DFT results

crystal & symmetry & case & functional & remark & substitution energy E_sub [eV] \\
\hline
CoPt3 & Pm-3m & Cd substituting for Pt, 1 in 24 & DFT-HSE06 & doubtful: it includes the strain energy of another functional's geometry & 0.15 \\
GaAgP2Se6 & #163 & Ge_Ga, 1/4 substitution & HSE06+D3(BJ) & - & 1.41 \\
Hf3Ge3N8 & C2 & Si substituting for Ge (site 1 of 2), 1 in 6 & DFT-PBEsol & doubtful: the cell isn't fully relaxed & -1.85 \\
CoRh3Ti4 & #123 & substitutional vanadium impurity at the Ti site (13-fold site), 1/16 substitution & DFT-PBEsol & - & 0.91 \\
CoAgRb2Cl6 & #225 & S_Cl, 1/24 substitution & DFT-PBEsol & doubtful & 1.83 \\
Al3Ga5Sb8 & #35 & As_Sb (next to 3 Al and 1 Ga), 1/16 substitution & DFT-PBEsol & - & -0.41 \\
PdScGe & #157 & Pb_Ge (next to 6 Pd and 3 Sc), 1/9 substitution & DFT-HSE06 & doubtful: it includes the strain energy of another functional's geometry & 1.11 \\
Ti3Pt & Pm-3n & Y substituting for Pt, 1 in 8 & SOGGA & - & 4.65 \\
Fe3Si & Fm-3m & Pt substituting for Si, 1 in 8 & DFT-r2SCAN & - & 0.67 \\
CuCo3TaTi & #160 & Hf_Ti, 1/4 substitution & PET-OMAD-S (machine-learned potential) & - & -0.11 \\
FeNi4 & R-3m & Au substituting for Ni (next to 3 Fe and 9 Ni), 1 in 28 & DFT-PBEsol & - & 0.65 \\
SnMgBaAs2 & #9 & K_Ba, 1/6 substitution & DFT-r2SCAN & doubtful: it includes the strain energy of another functional's geometry & 1.33 \\
LuCa4B3O10 & #8 & Ge_B (site 2 of 2), 1/6 substitution & DFT-r2SCAN & - & 5.05 \\
Pd9CoFe2 & #123 & Ni_Co, 1/4 substitution & DFT-r2SCAN & - & -0.14 \\
Ga3In5As8 & #146 & Si_Ga, 1/6 substitution & DFT-PBEsol & - & 0.87 \\
Zn10Cu2Zr & #2 & Au_Zn (10-fold site), 1/20 substitution & DFT-HSE06 & - & -0.31 \\
Ga2S2Se & #109 & Sn_Ga, 1/12 substitution & r2SCAN+D3(BJ) & doubtful: it includes the strain energy of another functional's geometry & 1.87 \\
SnPb3S4 & #31 & Se_S (site 2 of 3), 1/16 substitution & DFT-r2SCAN & - & 0.09 \\
NiVP & #189 & Ag_Ni, 1/9 substitution & DFT-HSE06 & - & 3.22 \\
Sn2InNi3 & #191 & Pb_In, 1/6 substitution & optB86b-vdW & doubtful: it includes the strain energy of another functional's geometry & 0.72 \\
ZnSr4 & #221 & Al_Zn, 1/8 substitution & optB88-vdW & - & 0.46 \\
MgCa2O3 & #71 & P_O (site 2 of 2), 1/15 substitution & DFT-HSE06 & - & 6.82 \\
HfAs & #160 & Zr_Hf (site 2 of 2), 1/14 substitution & DFT-PBEsol & - & -0.40 \\
beta-MoSi2 & P6222 & Re substituting for Si, 1 in 18 & revTPSS & doubtful: it includes the strain energy of another functional's geometry & 3.45 \\